Calculated properties

1. amorphous Ga-Zn oxide (Ga:Zn = 2:1), O atom (neighbours Ga at 1.84 Å (which has 4 O), Ga at 1.85 Å (3 O), Zn at 2.04 Å (4 O); 4.84 Å from the defect) at an O vacancy holding one H (charge 0; as H on metal; the missing O was bonded to 2 Ga and 1 Zn; nearest metals Ga at 1.6 Å, Zn at 1.8 Å, Ga at 3.0 Å, Zn at 3.3 Å and Ga at 3.4 Å): r2SCAN meta-GGA (remark: not checked against measurements; a learned potential made the glass; this form is never the stable one in HSE06) isotropic ¹⁷O hyperfine coupling -46.1 MHz, principal ¹⁷O hyperfine value (smallest in size) -30.6 MHz, principal ¹⁷O hyperfine value (middle in size) -30.9 MHz, principal ¹⁷O hyperfine value (largest in size) -76.7 MHz
2. decomposition of surface-bound MoO<sub>2</sub>Br<sub>2</sub> to surface-bound MoO<sub>2</sub>Br and Br on Mo(321) with 5.4 coadsorbed Al atoms per nm², 1.11 nm² cell: harmonic transition-state theory on r²SCAN+rVV10//rev-vdW-DF2 (remark: the same calculation in rev-vdW-DF2 missed its lab check on clean surfaces' barriers; it may split as it lands; may be too fast, as any rise to the separated fragments isn't counted) log10 of the forward rate constant in s⁻¹ (200 °C) 8.0, log10 of the forward rate constant in s⁻¹ (300 °C) 8.9, log10 of the forward rate constant in s⁻¹ (400 °C) 9.5